We ran r2SCAN on hexagonal Ga4 Sr1 Yb1 in P6/mmm, No. 191 and found that its enthalpy of formation is -0.61 eV atom⁻¹. When Li2VO2 in P-3m1 is calculated with r2SCAN, the enthalpy of formation is -2.07 eV atom⁻¹. We ran PBE on monoclinic Fe1 Hf1 O13 Ta4 in Cm, No. 8 and found that its enthalpy of formation is -2.72 eV atom⁻¹. We ran r2SCAN on rhombohedral I6 La1 Rb3 in R3, No. 146 and found that its enthalpy of formation is -1.74 eV atom⁻¹.